Calculated properties

amorphous CaMgSi2O6, reaction Mg-O + NH3 → Mg-NH2 + H-O of one molecule with one Mg-O bond, at one 2.1 Å bond picked for a low transition state, with the attacked Mg bonded to 5 O, and the leaving O to 1 Si, 2 Mg and 1 Ca at angles of 94°, 96° and 163° to the bond
functional: transition-state theory on r²SCAN+rVV10
remark: not checked against measurements; a learned potential made the glass; other bonds change too; no tunnelling or back reaction
log10 of the prefactor in s⁻¹ (including the zero-point term, 25 °C): 14.8
log10 of the prefactor in s⁻¹ (including the zero-point term, 400 °C): 13.7
log10 of the prefactor in s⁻¹ (including the zero-point term, 900 °C): 13.3

a-SiC:H (42 at.% H, Si<sub>40</sub>C<sub>44</sub>H<sub>60</sub>), reaction Si-C + HBr → Si-Br + H-C of one molecule with one Si-C bond, at one 1.92 Å bond picked as typical, with the attacked Si bonded to 4 C, and the leaving C to 2 H and 2 Si at angles of 103°, 109° and 120° to the bond
functional: transition-state theory on r²SCAN+rVV10
remark: not checked against measurements; the glass is a bond-switching model; other bonds change too; the highest of 2 saddles; a higher saddle may lie on the way; no tunnelling or back reaction
log10 of the prefactor in s⁻¹ (including the zero-point term, 900 °C): 13.3

organosilicate glass (SiCOH) with one methyl group to each Si (modelled as Si22C22O33H66), reaction Si-CH3 + HBr → Si-Br + CH4 of one molecule with one Si-CH3 bond, at one 1.84 Å bond picked as typical, with the attacked Si bonded to 3 O and 1 C, and the leaving C to 3 H and 1 Si at angles of 109°, 112° and 112° to the bond
functional: transition-state theory on r²SCAN+rVV10
remark: not checked against measurements; the glass is a bond-switching model; no tunnelling or back reaction
log10 of the prefactor in s⁻¹ (including the zero-point term, 25 °C): 11.9
log10 of the rate constant in s⁻¹ (once the molecule is beside the bond, 400 °C): -2.3
log10 of the rate per bond in s⁻¹ (in equilibrium with the gas at 1 bar, 400 °C): -6.1
log10 of the prefactor in s⁻¹ (including the zero-point term, 400 °C): 12.3
log10 of the rate constant in s⁻¹ (once the molecule is beside the bond, 900 °C): 4.0
log10 of the rate per bond in s⁻¹ (in equilibrium with the gas at 1 bar, 900 °C): -1.0

H-containing amorphous SiOCN (11 at.% H, simulated as Si<sub>40</sub>O<sub>40</sub>N<sub>18</sub>C<sub>10</sub>H<sub>14</sub>), reaction Si-O + HBr → Si-Br + H-O of one molecule with one Si-O bond, at one 1.67 Å bond picked for a low product, with the attacked Si bonded to 3 O and 1 C, and the leaving O to 2 Si at an angle of 153° to the bond
functional: transition-state theory on r²SCAN+rVV10
remark: not checked against measurements; the glass is a bond-switching model; rough, as the saddle's unstable mode wasn't resolved; no tunnelling or back reaction
log10 of the prefactor in s⁻¹ (including the zero-point term, 900 °C): 11.7

hybrid organosilica glass (SiCOH) with CH<sub>2</sub> substituted for one in four bridging oxygens (simulation cell Si<sub>32</sub>C<sub>16</sub>O<sub>48</sub>H<sub>32</sub>), reaction Si-C + CH3OH → Si-OCH3 + H-C of one molecule with one Si-C bond, at one 1.86 Å bond picked as typical, with the attacked Si bonded to 2 O and 2 C, and the leaving C to 2 H and 2 Si at angles of 108°, 110° and 118° to the bond
functional: transition-state theory on r²SCAN+rVV10
remark: not checked against measurements; the glass is a bond-switching model; no tunnelling or back reaction
log10 of the prefactor in s⁻¹ (including the zero-point term, 900 °C): 11.7

Nb<sub>2</sub>O<sub>5</sub> in non-crystalline form, reaction Nb-O + CH3OH → Nb-OCH3 + H-O of one molecule with one Nb-O bond, at one 1.8 Å bond picked for a low product, with the attacked Nb bonded to 5 O, and the leaving O to 2 Nb at an angle of 142° to the bond
functional: transition-state theory on r²SCAN+rVV10
remark: not checked against measurements; a learned potential made the glass; other bonds change too; the attacked bond doesn't fully break; no tunnelling or back reaction
log10 of the prefactor in s⁻¹ (including the zero-point term, 25 °C): 14.5
log10 of the prefactor in s⁻¹ (including the zero-point term, 400 °C): 13.8
log10 of the prefactor in s⁻¹ (including the zero-point term, 900 °C): 13.6

GeSe<sub>2</sub> in non-crystalline form, reaction Se-Se + H2S → Se-SH + H-Se of one molecule with one Se-Se bond, at one 2.36 Å bond picked as typical, with the attacked Se bonded to 1 Se and 1 Ge, and the leaving Se to 1 Ge and 1 Se at an angle of 98° to the bond
functional: transition-state theory on r²SCAN+rVV10
remark: not checked against measurements; a learned potential made the glass; other bonds change too; the highest of 2 saddles; no tunnelling or back reaction
log10 of the prefactor in s⁻¹ (including the zero-point term, 25 °C): 12.4
log10 of the rate constant in s⁻¹ (once the molecule is beside the bond, 400 °C): -2.4
log10 of the rate per bond in s⁻¹ (in equilibrium with the gas at 1 bar, 400 °C): -8.4
log10 of the prefactor in s⁻¹ (including the zero-point term, 400 °C): 12.1
log10 of the rate constant in s⁻¹ (once the molecule is beside the bond, 900 °C): 3.7
log10 of the rate per bond in s⁻¹ (in equilibrium with the gas at 1 bar, 900 °C): -2.7

GeS<sub>2</sub> in non-crystalline form, reaction S-S + HBr → S-Br + H-S of one molecule with one S-S bond, at one 2.06 Å bond picked as typical, with the attacked S bonded to 1 S and 1 Ge, and the leaving S to 1 S and 1 Ge at an angle of 94° to the bond
functional: transition-state theory on r²SCAN+rVV10
remark: not checked against measurements; a learned potential made the glass; no tunnelling or back reaction
log10 of the prefactor in s⁻¹ (including the zero-point term, 25 °C): 11.6
log10 of the rate constant in s⁻¹ (once the molecule is beside the bond, 400 °C): -0.3
log10 of the rate per bond in s⁻¹ (in equilibrium with the gas at 1 bar, 400 °C): -4.4
log10 of the prefactor in s⁻¹ (including the zero-point term, 400 °C): 11.9
log10 of the rate constant in s⁻¹ (once the molecule is beside the bond, 900 °C): 4.9
log10 of the rate per bond in s⁻¹ (in equilibrium with the gas at 1 bar, 900 °C): 0.0